| Formula | Space group | Method | Remark | Bulk ballistic conductance per area at 300 K (along [110]) [×10¹⁵ S/m²] |
|---|---|---|---|---|
| cubic RuSi | #221 | r²SCAN | not checked against measurements | 0.431 |